Computed values

At the r²SCAN level, Cu4P3Se4 (P-1) shows a calculated a_V (lowest direct gap) of 0.17 eV and a bulk modulus of 39.2 GPa.

At the r²SCAN+rVV10 level, C10H7Br2NO2 (P-1) shows a calculated a_V (lowest direct gap) of 1.70 eV and a bulk modulus of 11.8 GPa.

At the r²SCAN level, KBi3O4Br2 (Amm2) shows a calculated a_V (lowest direct gap) of -1.21 eV and a bulk modulus of 38.3 GPa.

According to r²SCAN, Sr2ZnTe2F2 (P-4m2) has a calculated a_V (lowest direct gap) of -3.06 eV and a bulk modulus of 49.4 GPa.